Computed values

Lu4B3C4 [P2/m], nitrogen-for-carbon substitution (NC) (site 2 of 2), 1 in 16 by PBEsol → lattice constant a 3.357 Å, lattice constant b 3.438 Å, lattice constant c 11.64 Å, mean distance from the doped site to its nearest neighbour 1.469 Å, change in volume per atom -0.516 %
SnGa2I6 [R3], indium-for-tin substitution (InSn), 1 in 4 by r²SCAN+D3(BJ) → lattice constant a 7.370 Å, lattice constant c 23.18 Å, mean distance from the doped site to its 6 nearest neighbours 3.190 Å, change in volume per atom -0.462 %
Al2Ag2S3Te [C2] by HSE06 → lattice constant a 12.07 Å, lattice constant b 5.825 Å, lattice constant c 6.033 Å, β of the conventional cell 117.5 °
AuO [P21/c] by r2SCAN → lattice constant a 5.897 Å, lattice constant b 3.785 Å, lattice constant c 5.640 Å, density 11.98 g/cm³, mean distance to the nearest neighbour 2.013 Å, β of the conventional cell 110.4 °
Sn5Cu4Au2Pd [P3m1], nickel-for-copper substitution (NiCu) (site 1 of 4), 1 in 12 by r2SCAN → lattice constant a 4.144 Å, lattice constant c 15.51 Å, mean distance from the doped site to its 8 nearest neighbours 2.631 Å, change in volume per atom -0.602 %
tetragonal AgBGeO<sub>4</sub> [#82], Zn-for-B substitution, 1 out of 4 by r2SCAN → lattice constant a 4.914 Å, lattice constant c 7.119 Å, mean distance from the doped site to its 4 nearest neighbours 1.904 Å, change in volume per atom 2.605 %
Ba3Zn2P4 [C2/m], Ag substituting for Zn, 1 in 8 by r2SCAN → lattice constant a 16.70 Å, lattice constant b 4.347 Å, lattice constant c 7.053 Å, mean distance from the doped site to its 4 nearest neighbours 2.658 Å, change in volume per atom 0.599 %
rutile vanadium(IV) oxide [P42/mnm], lead-for-vanadium substitution (Pb_V), 1 in 8 by r2SCAN → lattice constant a 4.557 Å, lattice constant c 2.960 Å, mean distance from the doped site to its 6 nearest neighbours 2.152 Å, change in volume per atom 5.389 %
hcp Fe [P63/mmc], Be substituting for Fe, 1 in 36 by r2SCAN → lattice constant a 2.520 Å, lattice constant c 4.367 Å, mean distance from the doped site to its 12 nearest neighbours 2.525 Å, change in volume per atom 21.76 %
Pd4BaB [Pnma], silver-for-palladium substitution (AgPd) (11-fold site), 1 in 16 by r2SCAN → lattice constant a 6.136 Å, lattice constant b 5.665 Å, lattice constant c 12.14 Å, mean distance from the doped site to its nearest neighbour 2.436 Å, change in volume per atom 1.059 %
Cd3ZnSeTe3 [Pmm2] by r2SCAN → lattice constant a 4.473 Å, lattice constant b 8.954 Å, lattice constant c 6.361 Å
RuTaLiSi [F-43m] by r2SCAN → lattice constant a 6.008 Å, density 9.709 g/cm³, mean distance to the nearest neighbour 2.602 Å, shortest distance between two atoms 2.602 Å
Cu7Ag [P2/m], cadmium-for-copper substitution (CdCu) (site 5 of 5), 1 in 28 by r2SCAN → lattice constant a 4.515 Å, lattice constant b 2.616 Å, lattice constant c 8.599 Å, mean distance from the doped site to its 12 nearest neighbours 2.679 Å, change in volume per atom 2.168 %
4H-niobium(IV) selenide, rhodium-for-niobium substitution (RhNb) (site 2 of 3), 1 in 12 by r²SCAN+D3(BJ) → lattice constant a 3.449 Å, lattice constant c 25.01 Å, mean distance from the doped site to its 6 nearest neighbours 2.554 Å, change in volume per atom -1.674 %
Cu3Pt9B5 [P-62m] by r2SCAN → lattice constant a 9.022 Å, lattice constant c 2.967 Å
iron diindium tetraselenide [I-4], bismuth-for-iron substitution (BiFe), 1 in 5 by r2SCAN → lattice constant a 5.869 Å, lattice constant c 11.61 Å, mean distance from the doped site to its 4 nearest neighbours 2.828 Å, change in volume per atom 2.916 %